Simulation summary

1. an isolated pair of neutral Ti and Ge atoms, lowest electronic state found, spin-unrestricted: scalar-relativistic Hartree-Fock (remark: unlike r2SCAN's) 2M_S at R = 0.3 Å 2, 2M_S at R = 0.35 Å 2, 2M_S at R = 1.8 Å 4, 2M_S at R = 2 Å 0.00, 2M_S at R = 2.2 Å 0.00
2. amorphous SiO2 with 4.1 OH per nm², carrying the product of O-H* + RuCp2 → O-Ru(C5H5)* + CpH, reaction Ru(C5H5)* + H2 → RuH* + CpH, 1.45 nm² surface unit cell: ωB97M-V//r2SCAN+rVV10 (remark: not checked against measurements; one patch of a glass that a learned potential made; the precursor's own reaction is doubtful; the slab has a lower form) reaction energy to the adsorbed products, relative to the separated reactants 0.23 eV, overall energy change of reaction from isolated reactants to isolated products 3.74 eV, ΔE_rxn (separated reactants → separated products, surface annealed) 2.49 eV, reaction energy for desorption of the gaseous product 3.51 eV
3. Ruddlesden-Popper Sr2TiO4, (001) film at +2% biaxial strain, space group I4/mmm: LDA (remark: not checked against measurements) ΔE_strain relative to the unstrained structure 64.9 meV per formula unit, average in-plane stress (tensile positive) 5.4 GPa
4. LuNi4Sn (#216), r²SCAN geometry: LAK + Boltzmann transport with a constant mean free path (remark: the same calculation in r2SCAN missed its lab check) effective carrier density derived from the magnitude of the averaged Hall coefficient at 295 K 3.53 ×10²² cm⁻³, Hall mobility μH at 295 K per nanometer of mean free path 1.15 cm²/Vs
5. V_S in free-standing monolayer 1T-PtS2: r2SCAN+rVV10 (remark: such values missed their lab check) (+/0) thermodynamic transition level above the valence band edge 0.17 eV, (+/0) thermodynamic transition level below the conduction band edge 1.90 eV, (+1/0) transition level referenced to vacuum -6.51 eV, (0/−) thermodynamic transition level above the valence band edge 1.88 eV, (0/−) thermodynamic transition level below the conduction band edge 0.19 eV, (0/-1) transition level referenced to vacuum -4.80 eV
6. single Zn dopant replacing a host atom 3.9 Å under the Pd(100) surface: BEEF-vdW on rescaled rev-vdW-DF2 geometries (remark: the same calculation in rev-vdW-DF2 missed its lab check on pure metals) Zn-for-Pd substitution energy vs. solid zinc and palladium -1.50 eV
7. c-BP, In replacing B (In_B), charge-neutral: PBEsol (partly with r2SCAN force constants) + T-matrix and Boltzmann transport (remark: the same calculation in r2SCAN missed its lab check; from a small supercell, whose images affect the defect strongly) defect density required to reduce the lattice thermal conductivity by 10% at 300 K 1.3e+18 per cm³, defect density required to reduce the lattice thermal conductivity by 50% at 300 K 2.6e+19 per cm³
8. substitutional Al on the Ta site in amorphous Ta75Si25, site-averaged: r²SCAN (remark: not checked against measurements; a learned potential made the glass) substitutional defect formation energy (bulk Al and bulk Ta reservoirs) -0.06 eV